Calculated properties

Sr6TaO8 (Fm-3m), -1% biaxial strain in the (001) plane
functional: r2SCAN
N(E) within ~0.4 eV of EF: 0.300 states/eV per atom
strain energy: 2.176 meV/atom
average in-plane stress (tensile positive): -1.703 GPa